{"compound": "monoclinic zirconium oxide", "system": "substitutional Al on the Zr site next to substitutional Ge on the Zr site, charge -1, atom: O with 1 Al at 1.92 Å and 2 Zr at 2.13 to 2.17 Å, 1.9 Å from the defect", "method": "PBEsol ΔSCF on r²SCAN geometries", "remark": "such values missed their lab check", "O 1s core-level shift relative to the same site in the perfect crystal [eV]": -0.70, "O 1s core-level shift with respect to the site-averaged pristine bulk value [eV]": -0.48}